Calculated properties

β-Si3N4(0001) with 6.0 NH2/nm² and 6.0 NH/nm², band of the symmetric C-H stretch of CH3 bonded to Si (2 modes per cell) at the reacting site after the step N-H* + SiMe3Cl → N-SiMe2Cl* + CH4, A_cell = 1.5 nm² by PBEsol (remark: not checked against measurements; the product may have lower forms) => surface-normal component of the infrared intensity per cell 2.6 km/mol
nitrogen substituting for oxygen in amorphous InGaZnO4 with a low density of 5.24 g/cm³, O site, d(O–Ga) = 1.86, 1.88 Å and d(O–Zn) = 2.04 Å in the pristine structure, EF = E_CBM, chemical potentials from ½N2 and ½O2 by HSE06 (remark: a learned potential made the glass; not checked against measurements, and a related check on crystals missed; a single hole may be bound too weakly; one site in one model) => formation energy in charge state 0 4.34 eV
clean m-ZrO2(-111), etch step *OH + *OH → *O + H2O(g) (H2O forming from OH and a neighbouring OH; once the site has reacted with 2 HBr), A = 1.33 nm² per surface cell by r²SCAN+rVV10 (remark: the saddle covers only a later part of the step) => O-H separation at the saddle point (bond formed in the reaction) 1.13 angstrom, r(O-H) at the TS, bond broken 1.36 angstrom, O-Zr distance at the transition state, a bond that the reaction breaks, shorter of two 2.27 angstrom, O-Zr distance at the transition state, a bond that the reaction breaks, longer of two 2.52 angstrom, ν_imag of the transition state (lower bound) 668 cm⁻¹
Q³ α-cristobalite SiO2(101) surface (4.9 SiOH nm⁻²), band of the O-H stretch of hydrogen-bonded OH bonded to Si (the lower in wavenumber of 2 such; one mode per cell) at the reacting site after the step O-H* + SiMe2(NMe2)2 → O-SiMe2(NMe2)* + HNMe2, A_cell = 1.6 nm² by rev-vdW-DF2 (remark: such values missed their lab check in r2SCAN+rVV10; the product may have lower forms) => harmonic frequency ω 2285 cm⁻¹
aqueous [SiH2(BH3)(SiH2OH)]⁻ → [SiH2(BH3)(OSiH2OH)]⁻ conversion by H2O2 with release of H2O, 1 M undissociated species in pure water, implicit solvent only by r²SCAN-D4/SMD//B3LYP-D4 (remark: checked against only a few measurements) => Gibbs free energy change for the reaction at 25 °C -521.6 kJ mol⁻¹
reaction HF* + O* → OH* + F* on Ir(111) by RPBE//rev-vdW-DF2 => ΔE‡ from the separately adsorbed reactants 0.36 eV
amorphous indium gallium zinc oxide with an atomic ratio of In:Ga:Zn = 3:1:1, O atom (bonded to 2 In and 1 Zn; 3.71 Å from the defect) at an O vacancy holding one H (charge +1; as H on metal; the missing O was bonded to 2 In and 1 Zn; nearest metals In at 1.9 Å, In at 2.2 Å, Zn at 3.0 Å, Ga at 3.2 Å and In at 3.7 Å) by r2SCAN (remark: such values missed their lab check; a learned potential made the glass; includes a lasting rearrangement of the glass) => ¹⁷O QCC (C_Q) 4.41 MHz, electric field gradient asymmetry parameter 0.57
gaseous HOCO, name: hydroxyformyl radical by B2GP-PLYP-D3(BJ)//ωB97X-D3(BJ) => adiabatic ionization energy 7.98 eV, electron affinity E(optimized neutral) − E(optimized anion) 1.39 eV